Simulation summary

DFT-r2SCAN predicts that the (11-20) surface of TaMoC2 (space group P-6m2) (7.4 Å film) has a mean distance to the nearest neighbour of 2.110 Å, a distance between the film's outermost nuclei of 5.791 Å and a shortest distance between two atoms of 2.000 Å. HSE06@PBE gives a sheet of WSeTe (space group P63mc) (2 layers) (remark: doubtful) an electron affinity of 2.9 eV. MACE-MPA-0 (machine-learned potential) gives the (110) NiCoFe$_2$ surface (space group P4/mmm, #123) (6.1 Å film) a surface energy of 2.1 J/m2. optB88-vdW gives a 2D sheet of Ti$_2$CO$_2$ (space group I$\bar{4}$m2, #119) (1 layer) a calculated smallest direct gap of 1.147 eV. HSEsol gives the (11$\bar{2}$0) Pb$_5$SeTe$_4$ surface (space group R$\bar{3}$m, #166) (4.5 Å film) a calculated band gap of 1.6 eV. DFT-PBE gives copper incorporated on the nickel sublattice (site 2 of 2) in Al$_6$Ni$_2$IrRu$_3$ (space group P4mm, #99) (1 in 4) (remark: doubtful: it includes the strain energy of another functional's geometry) a substitution energy of 0.7 eV. DFT-PBEsol gives a neutral sulfur monovacancy (4-fold site) in a sheet of Ga$_2$NiS$_4$ (28-atom cell, from the pure elements) a formation energy of 1.2 eV. DFT-PBE predicts that the (11-20) surface of CdSnMoO6 (space group P312) (5.3 Å film) has a surface energy of 0.6 J/m2. DFT-PBEsol predicts that the (001) FeSi-type BeAu surface (7.0 Å film) has a mean distance to the nearest neighbour of 2.365 Å, a distance between the film's outermost nuclei of 5.282 Å and a shortest distance between two atoms of 2.339 Å. When WSi2 (hexagonal, P6222) is measured, the band gap is 0.4 eV (film, resistivity vs temperature). DFT-PBEsol gives the (11$\bar{2}$0) hexagonal WSi$_2$ surface (space group P6$_2$22, #180) (3.1 Å film) a calculated band gap of 0.0 eV. PET-OMAD-S (machine-learned potential) predicts that a neutral nitrogen monovacancy in WHfCN (space group P3m1, #156) (36-atom cell, from the pure elements) has a formation energy of 3.7 eV. vdW-DF2 gives the (110) AlCu$_2$Au surface (space group Pmmm, #47) (4.4 Å film) a density of states within about 0.2 eV of the Fermi level of 0.279 states/eV per atom.